Calculated properties

Pt-Au-Sn compound Pt$_{2}$AuSn$_{6}$ (P-31m, No. 162); OFR2; calculated electronic band gap: 0.00 eV
Ni3Fe (P4/nmm); BLYP; calculated electronic band gap: 0.00 eV
LaGd3Cd12 (P-6m2); HISS; calculated electronic band gap: 0.00 eV
TiNbC (R3m); r²SCAN; calculated electronic band gap: 0.00 eV